Simulation summary

Formula & Space group & Case & Theory & Calculated occupied-unoccupied gap [eV] \\
\hline
In₂TeSe & P3m1 & neutral In vacancy (site 3 of 4), 32-atom cell & rev-vdW-DF2 & 0.000 \\